DFT results

1. C2H3AgN4 [No. 15]: r2SCAN+rVV10 mean electron mass 1.80 electron masses
2. Na3PbIn3O8 [No. 166]: r2SCAN mean electron mass 0.34 electron masses
3. CsLiThTe3 [No. 63]: r2SCAN+rVV10 mean electron mass 0.78 electron masses
4. Pb6(BAs4O16)(AsO4) [No. 81]: r2SCAN mean electron mass 1.10 electron masses
5. orthorhombic FeAlO3: r2SCAN+U mean electron mass 15.00 electron masses
6. RaCuTe2O7 [No. 40]: r2SCAN mean electron mass 2.30 electron masses
7. ordered BiIn0.5Ga0.5O3 [No. 14]: r2SCAN mean electron mass 0.84 electron masses
8. Cs2MoBr2Cl4 [I4/mmm]: r2SCAN+U+rVV10 mean electron mass 3.50 electron masses
9. AuGaTe2 [No. 1]: r2SCAN+rVV10 mean electron mass 0.36 electron masses
10. PbHSe [No. 14]: r2SCAN+rVV10 mean electron mass 0.23 electron masses
11. MgNiF4 [No. 109]: r2SCAN+U mean electron mass 4.80 electron masses
12. Rb2YAcS4 [No. 10]: r2SCAN+rVV10 mean electron mass 0.62 electron masses